Simulation summary

Q: What does r²SCAN give for the coherent interface of Ir(111) with Ru(0001) (matched at 1:1 surface cells, rotated by 0°, Ru strained by 0.5% and 0.5%) (remark: not checked against measurements; an idealized interface)?
A: The work of cleaving inside the Ir, leaving its interfacial layer attached is 4.76 J/m².